RuAl in Pm-3m, free-standing 0.57 nm diameter [110] nanowire, 8 atoms per repeat, as Al4Ru4, in a competing spin state with moments of up to 0.15 μB that sum to 0.46 μB by PBEsol on rescaled r2SCAN geometries (remark: functionals differ widely on its moments; its moments gain little, and may vanish with more k-points) -> ΔE per 8-atom cell with respect to the magnetic configuration with moments of up to 0.06 μB totalling 0.2 μB 0.003 eV